At the r2SCAN+rVV10 level, Ta (110) with a Co₂MnSi (110) overlayer shows a W_sep of 4.93 J/m^2, a minimum atom–atom distance between film and substrate of 2.53 Å and a contact potential difference Φ(Co₂MnSi) − Φ(Ta) of -0.21 eV. At the r2SCAN+rVV10 level, Au(111) on Ca-ended CaTiO3(010) (orthorhombic perovskite structure) (remark: this method failed a lab check: a work of adhesion's change between two substrates) shows a W_sep of 0.82 J/m^2, an effective work of adhesion min(W_sep, 2γ_metal) of 0.82 J/m^2 and a Young's contact angle of 110 degrees.